* O/ZrSi<sub>2</sub>(021) (Si-terminated surface), axes c < a < b, 1.6 O atoms/nm², most stable site: r2SCAN+rVV10 on rescaled rev-vdW-DF2 geometries (remark: the same calculation in rev-vdW-DF2 missed its lab check on pure metals) O adsorption energy E<sub>ads</sub> referenced to gas-phase H<sub>2</sub>O minus H<sub>2</sub> (negative values are exothermic) -1.51 eV